DFT results

When tetragonal ordered Sr0.5Ca0.5RuO3 (I-42m) ((100) plane strained biaxially by +3%) is calculated with MACE-MPA-0 (machine-learned potential), the total energy per atom referenced to zero strain is 13.43 meV atom⁻¹ and the half-trace of the in-plane stress tensor (compression negative) is 5.860 GPa.
When a sheet of SnO (+4.8% uniaxial strain along a shortest lattice vector, other dimensions held) is calculated with PET-OMAD-S (machine-learned potential), the total energy per atom referenced to zero strain is 9.570 meV atom⁻¹ and the uniaxial stress (tension positive) is 1.723 N/m.
We ran PW91 on K2SnCl6 (Fm-3m) (-1.2% uniaxial strain along [110]) and found that its total energy per atom referenced to zero strain is 0.312 meV atom⁻¹ and its uniaxial stress (tension positive) is -0.197 GPa.
We ran PET-OMAD-S (machine-learned potential) on a nanosheet of Mo1 Re1 S2 Te2 (uniaxial strain εxx = +1.2%, x ∥ shortest lattice vector) and found that its total energy per atom referenced to zero strain is 1.108 meV atom⁻¹ and its uniaxial stress (tension positive) is 0.971 N/m.
We ran revPBE on zincblende indium phosphide ([110], [001] shear strain component = +3.6%) and found that its total energy per atom referenced to zero strain is 4.421 meV atom⁻¹ and its shear stress is 1.456 GPa.
We ran LDA on alpha-Sn2P2O7 (P21/c) (-0.5% biaxial strain in the (001) plane) and found that its total energy per atom referenced to zero strain is 0.218 meV atom⁻¹ and its half-trace of the in-plane stress tensor (compression negative) is -0.493 GPa.
When tetragonal ordered BaTi0.5Zr0.5O3 (P4/mmm) ([100] axis strained uniaxially by -1%) is calculated with r²SCAN, the total energy per atom referenced to zero strain is 1.190 meV atom⁻¹ and the uniaxial stress (tension positive) is -2.771 GPa.
When TaNbN2 (P-6m2) (+1.8% shear strain between [1-100] and [0001]) is calculated with PET-OMAD-S (machine-learned potential), the total energy per atom referenced to zero strain is 1.977 meV atom⁻¹ and the shear stress is 3.477 GPa.
When monoclinic Al2 As5 In4 Sb1 (Cm) ((100) plane strained biaxially by +1%) is calculated with r²SCAN, the total energy per atom referenced to zero strain is 2.077 meV atom⁻¹ and the half-trace of the in-plane stress tensor (compression negative) is 1.206 GPa.
When trigonal lithium tin nitride (Li2SnN2) (P-3m1) ([0001] axis strained uniaxially by +0.5%) is calculated with PBEsol, the total energy per atom referenced to zero strain is 0.097 meV atom⁻¹.
We ran SevenNet-l3i5 (machine-learned potential) on Mg2SSe (P-4m2) (+1.6% uniaxial strain along [001], other dimensions held) and found that its total energy per atom referenced to zero strain is 1.234 meV atom⁻¹ and its uniaxial stress (tension positive) is 0.991 GPa.
We ran PBE on orthorhombic ordered Cd0.25Zn0.75O (Amm2) ((001) plane strained biaxially by +1.5%) and found that its total energy per atom referenced to zero strain is 1.353 meV atom⁻¹ and its half-trace of the in-plane stress tensor (compression negative) is 1.156 GPa.
We ran PBE on cubic Ba1 Bi1 Na1 O6 Zr1 (F-43m) ((001) plane strained biaxially by +2.4%, remaining dimensions unchanged) and found that its total energy per atom referenced to zero strain is 15.81 meV atom⁻¹ and its half-trace of the in-plane stress tensor (compression negative) is 6.925 GPa.
When zincblende gallium arsenide ([110], [001] shear strain component = +4.5%) is calculated with GFN1-xTB (tight binding), the total energy per atom referenced to zero strain is 5.569 meV atom⁻¹ and the shear stress is 1.673 GPa.
We ran MACE-MPA-0 (machine-learned potential) on monoclinic ordered Ga0.75Al0.25As (Cm) ((001) plane strained biaxially by +1%, remaining dimensions unchanged) and found that its total energy per atom referenced to zero strain is 2.274 meV atom⁻¹ and its half-trace of the in-plane stress tensor (compression negative) is 1.500 GPa.
We ran PBEsol on monoclinic Ge1 O6 Si2 (C2) ((001) plane strained biaxially by +2.25%, remaining dimensions unchanged) and found that its total energy per atom referenced to zero strain is 2.794 meV atom⁻¹ and its half-trace of the in-plane stress tensor (compression negative) is 1.729 GPa.